First-principles data

With HSE06, we obtain for Ga2Si2O7 (space group Fd-3m) (on the lattice of In2Si2O7) a calculated bandgap of 2.48 eV.